First-principles data

Within r²SCAN, Ca2Ir3PdAs4 (space group P-4m2) is found to have a ratio of absorption cross-section to particle volume for a small sphere suspended in water at wavelengths of 400 to 700 nm of 24 μm²/μm³ and a ratio of absorption cross-section to particle volume for a small sphere suspended in water at wavelengths of 700 to 1350 nm of 6.5 μm²/μm³.
Ta6PtGa (space group Pm-3) was studied in r²SCAN, where its ratio of absorption cross-section to particle volume for a small sphere suspended in water at wavelengths of 400 to 700 nm equals 12 μm²/μm³ and its ratio of absorption cross-section to particle volume for a small sphere suspended in water at wavelengths of 700 to 1350 nm equals 3.0 μm²/μm³.
Within r²SCAN, Ga₈Ni₄Sr (space group No. 139) is found to have a ratio of absorption cross-section to particle volume for a small sphere suspended in water at wavelengths of 400 to 700 nm of 13 μm²/μm³ and a ratio of absorption cross-section to particle volume for a small sphere suspended in water at wavelengths of 700 to 1350 nm of 4.8 μm²/μm³.
Within r²SCAN, Mo₈P₅ (space group No. 6) is found to have a ratio of absorption cross-section to particle volume for a small sphere suspended in water at wavelengths of 400 to 700 nm of 10 μm²/μm³ and a ratio of absorption cross-section to particle volume for a small sphere suspended in water at wavelengths of 700 to 1350 nm of 4.0 μm²/μm³.